* GaN, F<sub>N</sub>–Cd<sub>Ga</sub> center, charge 0, spin 1/2, about C1 symmetry, nucleus: Ga with 4 N at 1.93 to 1.96 Å, 3.12 Å from the atom with the most spin: PBEsol on HSE06 geometries (remark: this charge is never the stable one) ⁶⁹Ga nuclear quadrupole coupling eQV_zz/h 2.73 MHz, Voronoi spin population of the atom 0.011 electrons
* beta-Ga2O3 (C2/m), Li on Ga's site, charge +1, spin 3/2, on the Ga site with 4 O at a mean 1.84 Å, about Cs symmetry, nucleus: Ga with 6 O at 1.93 to 2.06 Å, 4.39 Å from the atom with the most spin, mean of 2 alike: r²SCAN on HSE06 geometries (remark: the ground state is unsure; the sign means little, as η is near 1) ⁶⁹Ga nuclear quadrupole coupling eQV_zz/h 10.1 MHz